DFT results

- zinc blende Al0.83Sc0.17N doped with 2.08% Lu on the cation sites, zero stress, one Al39Sc8LuN48 special quasirandom structure (SQS): HSE06 on r²SCAN+rVV10 geometries (remark: not checked against measurements) highest filled level relative to the wurtzite phase's (aligned at the anions) -0.03 eV, lowest empty level relative to the wurtzite phase's (aligned at the anions) -0.99 eV
- second intermediate in the aqueous cleavage of the Si-O bond of Si(OH)3-OSi(OH)F2 (a cluster model of SiO2) by water (helped by H3PO4), 3 further explicit waters, etchant at 1 mol/L, associative path; at this point: adduct: ωB97M-V/SMD//B3LYP-D4 Si-O Wiberg bond order (bond to the leaving group) 0.51, intrinsic atomic orbital charge on the central Si 1.88 e, intrinsic atomic orbital charge on the leaving O -1.03 e
- amorphous In-Ga-Zn oxide (In:Ga:Zn = 1:3:6), O atom (neighbours Zn at 1.88 Å (which has 4 O), Zn at 1.97 Å (5 O), Zn at 2.01 Å (4 O), Ga at 2.15 Å (5 O); 3.74 Å from the defect) at interstitial H (charge -1; as H on metal; nearest metals Zn at 1.6 Å, Zn at 1.7 Å, Zn at 2.7 Å, Zn at 3.0 Å and Zn at 3.0 Å): HSE06 ΔSCF on r²SCAN geometries (remark: not checked against measurements; a learned potential made the glass; usually not the lowest form at this charge; without the cell's charged background, about 0.2 eV higher per unit of positive charge) core-level O 1s binding-energy shift (relative to its element's mean in the defect-free film) -0.57 eV
- the gas-phase ligand exchange BCl3 + SiH2I2 → BCl2I + SiH2ClI: r²SCAN-D4//ωB97X-D3(BJ) (remark: not checked against measurements) reaction enthalpy at 298 K 14.4 kJ/mol
- Si(110):H (one H per top Si atom) after 4.8 nm⁻² of the H is displaced by Cl, removal of one surface atom as SiCl2(g), 1.25 nm² supercell: HSE06//r²SCAN+rVV10 (remark: not checked against measurements; an upper bound) removal energy (at the easiest site found, with any ligands taken from the surface) 4.84 eV
- Ru–Ir pair (neutral atoms, isolated), vs. Ecm, classical scattering on the repulsive part of V(r), lowest state found: scalar-relativistic PBE0 (remark: not checked against measurements) momentum-transfer cross section (at 100 eV) 4.81 Å², momentum-transfer cross section (at 300 eV) 3.31 Å², momentum-transfer cross section (at 1000 eV) 2.00 Å², momentum-transfer cross section (at 3000 eV) 1.13 Å²
- the gas-phase reaction ZnCl(OSiMe3) → ZnCl + OSiMe3: a collision-limit estimate on ωB97M-V//PBE0-D3(BJ) (remark: not checked against measurements; unsure, as CCSD(T) disagrees) log10 of an upper bound on the high-pressure rate constant in s⁻¹ (200 °C) -28.2, log10 of an upper bound on the high-pressure rate constant in s⁻¹ (300 °C) -20.1, log10 of an upper bound on the high-pressure rate constant in s⁻¹ (400 °C) -14.4
- amorphous InGaZnO4, Ga atom (bonded to 4 O; 2.96 Å from the defect) at an O vacancy (charge 0; the missing O was bonded to 1 In and 2 Ga; nearest metals Ga at 1.9 Å, In at 2.2 Å, Ga at 3.0 Å, In at 3.0 Å and Zn at 3.5 Å): r²SCAN (remark: such values missed their lab check; a learned potential made the glass; includes a lasting rearrangement of the glass) quadrupole coupling C_Q of ⁷¹Ga -26.5 MHz, field-gradient asymmetry η 0.73